Computed values

Task: estimate the GW (G₀W₀@r²SCAN) result for K2LaNb5O15 (P4/mbm) (-3.6% biaxial strain in the (001) plane, other dimensions held).
Answer: theoretical Eg 3.28 eV

Task: estimate the OFR2 result for La5Ag4Zn (#123).
Answer: theoretical Eg 0.00 eV

Q: What does HSE06 give for HfZr2VN4 (#8) (+0.75% uniaxial strain parallel to [100])?
A: The near-Fermi-level density of states (DOS, window half-width ≈ 0.4 eV) is 0.187 states/eV per atom and the maximum site-projected spin moment is 1.899 μ_B.

Task: estimate the PBEsol result for Lu6In2N (#225) (at the lattice parameters of Sc6In2N).
Answer: bulk modulus B 120 GPa